Computed values

formula, symmetry, case, method, remark, result
"In-Ga-Zn oxide (amorphous, 1:3:2 metal atomic ratio)", -, "Ga atom (bonded to 4 O at 1.80 to 1.89 Å), quenched sample no. 6, free of defects", r²SCAN with semicore states, such values missed their lab check; a learned potential made the glass, C_Q(⁷¹Ga) -18.6 MHz
monoclinic P21/c HfO₂ with 6.25% cation-site Lu doping and 1.56% of O sites vacant for charge compensation, -, "Hf₃₀Lu₂O₆₃ SQS supercell, one configuration, matched to the polar phase's (111) plane at +2% biaxial strain, own lowest-energy orientation", r²SCAN+rVV10, -, effective coordination number of Lu 6.3; average bond length of Lu 2.200 Å; effective coordination number of Hf 6.6; average bond length of Hf 2.122 Å; effective coordination number of O 3.4; average bond length of O 2.123 Å
amorphous In-Ga-Zn oxide (In:Ga:Zn = 3:1:1), -, "O atom (bonded to 2 In, 1 Ga and 1 Zn; 2.53 Å from the defect) at an O vacancy holding one H (charge -1; as H on metal; the missing O was bonded to 2 In and 2 Zn; nearest metals Zn at 1.7 Å, In at 1.9 Å, Zn at 2.2 Å, In at 2.4 Å and Zn at 3.3 Å)", DFT-r2SCAN, "such values missed their lab check; a learned potential made the glass; it may ionize in a larger cell; metals trap two of the electrons, and in HSE06 such forms are almost never as stable as charge +1", ¹⁷O quadrupolar coupling constant C_Q -1.26 MHz; quadrupolar asymmetry parameter ηQ 0.34
lone Ti adatom on an octahedrally coordinated (1T) ZrS₂ monolayer, -, -, DFT-PBEsol, the same calculation in r2SCAN+rVV10 missed its lab check on barriers; assumes that the spin changes freely along the path, hopping barrier along the easiest diffusion direction 1.217 eV
hydroxylated (1̄11) surface of monoclinic HfO₂ with 2.3 terminal and 2.3 bridging OH groups per nm², -, "C atom (in C16H41HfN4; bonded to 3 H and C; one of 8 alike) of reacted Hf(NEt2)4 (turned into C16H41HfN4 (with H from the slab, on O)), surface concentration Γ = 0.57 nm⁻²", r²SCAN+rVV10, other products may be lower, minimum C–H bond length 1.09 Å; distance from C to its farthest bonded H neighbor 1.10 Å; bond distance R(C–C) 1.53 Å; height above the topmost non-hydrogen atom of the adsorbate-free surface 1.6 Å
the reaction Al(CH3)2BrCl* + ZrBr3* → Zr(CH3)Br3* + Al(CH3)BrCl* on Al-terminated D023-ZrAl3(110), -, -, harmonic transition-state theory on r²SCAN+rVV10//rev-vdW-DF2, the same calculation in rev-vdW-DF2 missed its lab check on barriers; further bonds break past the saddle, "log10 of the forward rate coefficient in s⁻¹ per surface site at 200 °C, for unit coverages of the reactants -1.6; log10 of the forward rate coefficient in s⁻¹ per surface site at 300 °C, for unit coverages of the reactants 0.8; log10 of the forward rate coefficient in s⁻¹ per surface site at 400 °C, for unit coverages of the reactants 2.5; base-10 logarithm of the per-site reverse rate constant in s⁻¹ at 300 °C and unit coverages -7.3"
the aqueous cleavage of the Si-O bond of Si(OSiH3)(OH)2-OH (a cluster model of SiO2) by two HF, -, "3 further explicit waters, etchant at 1 mol/L, its parts already together, associative path", ωB97M-V/C-PCM//B3LYP-D4, this method missed its lab check, "ΔG of the reactant complex vs. separated reactants (25 °C) 29.5 kJ/mol; activation free energy ΔG‡ from the isolated reactants to TS1 at 25 °C (H transfer with formation of the Si-F bond) 66.4 kJ/mol; Gibbs energy change from the separated reactants to the first intermediate (adduct) at 25 °C 45.8 kJ/mol; free energy of the second transition state (3 hydrogen transfers) with respect to the isolated reactants at 25 °C 53.0 kJ/mol; Gibbs free energy change from the separated reactants to the second intermediate, an adduct, at 25 °C 20.5 kJ/mol; relative Gibbs energy of intermediate 3 (adduct, 25 °C, separated reactants = 0) 24.6 kJ/mol"
wurtzite AlN, P63mc, "As on Al's site, charge -1, 1 unpaired electron, no free-carrier scattering, 1e20 defects/cm³, averaged over directions", r²SCAN + T-matrix and Boltzmann transport, this method missed its lab check on dopants that give free carriers; the defect's scattering is probably a little low; leaves out scattering by the defect's spin or reorientation, relative lowering of the 300 K lattice thermal conductivity 69 %; 300 K thermal resistivity rise due to defects 6.6 m K/kW
clean Ti(0001) surface, -, "C atom (in C4H10NSi; bonded to 2 H and Si, and to 2 Ti of the surface) of reacted SiMe2(NMe2)2 (split into C4H10NSi (on Ti), 2 × H (on Ti) and C2H6N (on Ti)), surface concentration Γ = 0.84 nm⁻²", r²SCAN on r²SCAN+rVV10 geometries, other products may be lower, "ground-state QTAIM charge of C -1.35 e; final-state Bader charge of C, including the core-hole charge -1.64 e; increase in the adsorbate's Bader electron population with the core hole (an overestimate of the charge transfer) 0.78"
amorphous gallium zinc oxide with an atomic Ga:Zn ratio of 1:2, -, "O atom (bonded to 4 Zn; to 1 Ga and 3 Zn without the defect; 2.36 Å from the defect) at an O vacancy with one H 3.9 Å away (charge -1; as H on metal; the missing O was bonded to 1 Ga and 3 Zn; the metals nearest to the vacant site are Zn at 1.5 Å, Zn at 1.6 Å, Zn at 1.8 Å, Zn at 2.0 Å and Zn at 3.3 Å)", DFT-r2SCAN, "not checked against measurements; a learned potential made the glass; metals trap two of the electrons, and in HSE06 such forms are almost never as stable as charge +1; without the cell's charged background, about 0.2 eV higher per unit of positive charge; with the core hole its sign may differ", initial-state oxygen 1s core-electron binding energy minus its mean value in the film without defects -0.21 eV; initial-state O 1s core-level binding energy shift relative to the same atom in the defect-free structure 0.07 eV
cubic Co, Fm3̄m, "aluminum impurity atom on the (111) facet, referenced to aluminum replacing a surface-layer cobalt atom in the middle of the terrace, one solute per 7.3 Å of step, on unreconstructed vicinal (332) with terraces of width 11.3 Å and close-packed B steps exposing triangular microfacets", DFT-PBEsol, not checked against measurements, "site energy E_site of an impurity substituting for a host Co atom in the step-edge row -0.09 eV; site energy E_site of an impurity substituting for an outermost-layer Co atom at the bottom of the step 0.47 eV; site energy E_site as an adatom attached to the step edge (bulk reference for the extra host Co atom) 0.38 eV; E_site (solute adatom on the terrace, μ_Co = E_bulk per atom) 1.17 eV"
heavily doped Ge (Fd-3m) with V substituting for 1.56% of the host atoms (6.8×10²⁰ cm⁻³), -, "periodic charge-neutral doping, pristine r2SCAN lattice constants, SOC not included, using the L-valley conduction band edge", LAK on r²SCAN geometries, not checked against measurements, valence band maximum relative to the Fermi level in the undoped crystal with the same hole density and a uniform neutralising background 0.321 eV
Ge(100)-(2×1):Br with one Br per dimer atom, -, "etch step (*Ge)2(*GeBr)GeBr + H2O(g) → (*Ge)2(*GeBr)Ge(OH) + HBr(g) (H2O replacing Br), simulation cell of 1.28 nm²", HSE06-D3(BJ)//r²SCAN+rVV10, r2SCAN+rVV10 missed its lab check on barriers, "E(TS) − E(adsorbed reactants) 1.23 eV; E(TS) − E(separated reactants) 0.80 eV; energy barrier for the back reaction from the adsorbed product complex 0.25 eV; effective barrier (largest energy rise from an earlier to a later state along the pathway, including desorption) 1.30 eV"
"Be-doped GaSb (F-43m, 2.7×10²⁰ cm⁻³, 1.56% of Ga sites substituted)", -, "periodically repeated neutral impurity, at the pure host's r2SCAN+rVV10 lattice constants, SOC not included", DFT-r2SCAN, not checked against measurements, "dopant-induced VB edge shift (host-core reference) 0.023 eV; spectral weight PKm(k) of the valence band edge state 99 %; Be character at the top of the valence band 0.3 %; CBM shift upon doping, with host-core alignment 0.036 eV; spectral weight retained by the conduction band edge 98 %; atom-projected weight of Be at the conduction band edge EC 0.2 %"
"clean In₂O₃(111) (bixbyite, space group Ia-3)", -, "N atom (bonded to 2 H and C, and to In of the surface; donating an H bond to O) of intact adsorbed aniline, surface concentration Γ = 0.56 nm⁻²", PBEsol ΔSCF on r²SCAN+rVV10 geometries, not checked against measurements, N 1s BE shift (ref. N bonded to 2 H and C in PhNH2 gas) 0.08 eV
α-cristobalite SiO2(101) with 4.9 single silanols per nm², -, "band of the O-H stretch of weakly hydrogen-bonded OH bonded to Si (the lower in wavenumber of 2 such; one mode per cell) at the reacting site after the step O-H* + MoCl5 → O-MoCl4* + HCl, 1.6 nm² cell", rev-vdW-DF2, not checked against measurements; the product may have lower forms, absolute IR intensity A per cell (E-field perpendicular to the surface) 160 km/mol
hexagonal La2O3, P-3m1, "Y on La's site next to interstitial O, in its lowest form at each charge", DFT-r2SCAN, not checked against measurements, "(0/2-) level relative to the valence band maximum 1.55 eV; pressure derivative of the (0/-2) level position above the valence-band maximum 31 meV/GPa; pressure coefficient of the (0/-2) transition level relative to the conduction band, as depth below the CBM -29 meV/GPa"
adsorbate-free wurtzite-type ZnO(101̄0), -, "C atom (in C9H21O3Ti; bonded to H, O and 2 C; C-O 1.44 Å, C-C 1.51 to 1.52 Å; one of 2 alike) of the adsorbed product of the step Ti(OiPr)4 → Ti(OiPr)3* + OiPr*, surface concentration Γ = 0.75 nm⁻²", PBEsol ΔSCF on r²SCAN+rVV10 geometries, "its lab check passed, but had no case like this; the product may have lower forms", BE(C 1s) relative to E_vac of the surface prior to adsorption (single-line experimental calibration) 291.37 eV
amorphous indium zinc oxide with an atomic In:Zn ratio of 1:2, -, "Zn atom (bonded to 5 O; 2.69 Å from the defect) at interstitial H (charge -1; as H on metal; nearest metals Zn at 1.7 Å, Zn at 1.7 Å, Zn at 2.6 Å, Zn at 2.7 Å and Zn at 2.9 Å)", DFT-r2SCAN, such values missed their lab check; a learned potential made the glass; usually not the lowest form at this charge; includes a lasting rearrangement of the glass, ⁶⁷Zn quadrupole coupling constant (C_Q) -26.4 MHz; quadrupolar asymmetry parameter ηQ 0.48
Ni2Si, Pnma, "Ru migration by the vacancy mechanism, on Ni's site, paired with a vacancy of Ni, axes b < a < c", PBEsol on r²SCAN geometries, the same calculation in r2SCAN missed its lab check, diffusion activation energy at constant vacancy concentration 1.38 eV
"thermal ALD of Ru on Ru(101̄1) from Ru(EtCp)(dmpd), then O₂, then H₂", -, "doses: 10 Pa for 2 s then 100 Pa for 10 s then 100 Pa for 10 s, with 5 s purges, dmpd: 2,4-dimethylpentadienyl", a mean-field microkinetic model on r²SCAN+rVV10//rev-vdW-DF2 (worse than guessing on published processes), "this model missed its lab check; the model has no sink for the precursor's carbon, so any that stays limits growth; saturation is unsure, as dense layers rebuild the surface", lower limit of the ALD temperature window (scanned from 50 to 400 °C) 200 °C
[Mn(H₂O)₆]³⁺(aq) + C₄H₄O₆²⁻(aq) ⇌ [Mn(C₄H₄O₆)(H₂O)₄]⁺(aq) + 2 H₂O, -, "ligand, in any protonation state: L-tartrate", ωB97M-V/SMD//B3LYP-D4 with 12 explicit outer waters, this method missed its lab check; the method's mean absolute error on like measurements is 2.5 log units, log stability constant (log₁₀ K) at 25 °C 10.3; standard-state reaction Gibbs free energy (25 °C) -58.7 kJ/mol
2H-WS₂, P6₃/mmc, "C_S–C_S pair, 2H polytype, at the measured lattice, charge 0, D3h symmetry, local vibrational mode: the highest of 5, shared by the defect's C and C, 2-fold degenerate", DFT-r2SCAN, -, harmonic wavenumber 725 1/cm; ω_harm (reduced displacement set for functional comparison) 727 1/cm; wavenumber ν̃ in the harmonic approximation with both defect C atoms labelled with C-13 instead of C-12 698 1/cm
amorphous In-Ga oxide (In:Ga = 1:5), -, "Ga atom (with a share of the trapped electrons; neighbours O at 1.84, 1.90 and 1.91 Å; nearest metal Ga at 2.47 Å; 1.73 Å from the defect) at an O vacancy (charge 0; the missing O was bonded to 3 Ga; nearest metals Ga at 1.4 Å, Ga at 1.7 Å, Ga at 2.1 Å, Ga at 3.1 Å and Ga at 3.6 Å)", DFT-r2SCAN, not checked against measurements; a learned potential made the glass; with the core hole its sign may differ, initial-state gallium 1s core-electron binding energy minus its mean value in the film without defects 0.03 eV; initial-state Ga 1s core-level binding energy shift relative to the same atom in the defect-free structure -0.01 eV
"Si_2Ge≡Ge• dangling bond with added F, near the SiO₂/relaxed Si₀.₅Ge₀.₅(001) interface", -, "0.5 Å deep in Si₀.₅Ge₀.₅, measured from interface 2", HISS, one site in one model; shallow levels aren't counted; a lower structure may be missing, "q (E_VBM ≤ EF ≤ E_CBM, Si₀.₅Ge₀.₅) 0.00 e"
cubic MgO, Fm3̄m, "Oᵢ, N↑ − N↓ equivalent to 0 μB at q = 0 and 1 μB at q = -1", HISS, a lower electronic state was found; one charge is never the lowest (negative U); such values missed their lab check, "ΔE_rel at q = 0, initial geometry q = -1 3.52 eV; dimensionless Huang–Rhys coupling constant S for the defect relaxing in charge state 0 from its charge -1 geometry 31; effective vibrational energy ħΩ of the charge 0 state along the 0/-1 configuration coordinate 119 meV; effective vibrational energy ħΩ of the charge -1 state along the 0/-1 configuration coordinate 78 meV; photoluminescence linewidth at 0 K for recombination of a valence-band hole with the defect in charge state -1 0.99 eV"
interstitial O near the interface of amorphous HfO2 on amorphous InGa3Zn2O8, -, "1.0 Å into the amorphous InGa3Zn2O8 from interface 2, bonded to 1 Hf + 1 In + 2 O at charge +2, bonded to 2 Hf + 1 In at charge -2, Fermi level at the VBM of amorphous InGa3Zn2O8, against O2 molecules", DFT-HSE06, one site in one model; not converged with the cell's size; not checked against measurements, ΔHf (q = +2) -0.66 eV
amorphous SiO₂ film on rutile-type SnO₂(101), -, model's 39 Si atoms bonded to four O in the amorphous SiO2 in a stack, PBEsol on HSE06 geometries, atoms' shifts narrowly missed their lab check; one small model of the interface; the frozen core made Si's shifts 12% too large in test molecules, mean initial-state ΔBE(Si 2p) relative to the a-SiO₂ interior average 0.03 eV; minimum initial-state Si 2p core-level shift relative to the mean line inside the amorphous SiO₂ -0.47 eV; highest initial-state Si 2p CLS from the average line in the interior of the amorphous SiO₂ 0.59 eV
4H-SiC, -, "Cd_Si, 4H polytype, charge 0, spin 1, on the hexagonal site of Si, about Cs symmetry, nucleus: C with 4 Si at 1.88 to 1.89 Å, 2.89 Å from the atom with the most spin, mean of 2 alike", PBEsol on HSE06 geometries, -, carbon-13 contact hyperfine coupling 4.00 MHz; dipolar ¹³C hyperfine coupling constant T (A∥ = a_iso + 2T) 4.23 MHz; Voronoi spin population of the atom 0.076 electrons
wurtzite GaN, -, "V_Ga–Zn_Ga pair, N↑ − N↓ equivalent to 2 μB at q = 0 and 3 μB at q = -1, higher-lying local minimum at q = 0", DFT-r2SCAN, the same atoms are lower as another defect; may be a broken-symmetry spin state; the spin is unsure; such energies were too low in their lab check, "vertical luminescence energy for conduction-band electron capture, initial defect charge 0 1.61 eV; vertical absorption energy for exciting an electron from the defect at charge -1 to the conduction band 2.23 eV; vertical photoluminescence energy for hole capture at charge -1 0.13 eV; vertical absorption energy for exciting a valence band electron to the defect at charge 0 0.76 eV"
amorphous gallium zinc oxide with an atomic Ga:Zn ratio of 2:1, -, "Ga atom (with a share of the trapped electrons; neighbours O at 1.88, 1.94, 2.11 and 2.24 Å; nearest metal Ga at 2.46 Å; 1.87 Å from the defect) at an O vacancy (charge 0; the missing O was bonded to 3 Ga; nearest metals Ga at 1.5 Å, Ga at 1.9 Å, Ga at 2.2 Å, Ga at 3.1 Å and Zn at 3.4 Å)", DFT-r2SCAN, a learned potential made the glass; includes a lasting rearrangement of the glass, ns(defect) − ns(no defect) within the same atom's sphere 0.09
hydrogen interstitial defect in amorphous In-Sn-Zn oxide of metal composition In:Sn:Zn = 4:1:1, -, 150-atom model no. 6, DFT-r2SCAN, "a learned potential made the glass; the activation energy is too high, to judge by measurements on In-Ga-Zn oxides", "percolation threshold energy for long-range hopping above the most stable site, charge state +1 1.43 eV"